Compound & Symmetry & Functional & Mean atomic volume [Å3/atom] \\
\hline
Mn2PaO6 & I4/mmm & r²SCAN+U & 10.7 \\